formula  space group  theory  result
Au1 F4 Na1  P4/mcc, tetragonal  DD-r2SCANH with spin-orbit coupling  minimum direct energy gap less the fundamental gap with the dielectric-dependent hybrid DD-r²SCANH 0.00 eV
LuScCm2O6  P21/c  r2SCAN meta-GGA  formation enthalpy -3.7 eV/atom
Na3 Ni4 O8 Zn1  P2/m, monoclinic  r2SCAN meta-GGA  calculated bandgap energy 0.4 eV
Fe1 O4 Sc1 Sr1  P21/m, monoclinic  r2SCAN+U+rVV10  average volume per atom 14 Å³ per atom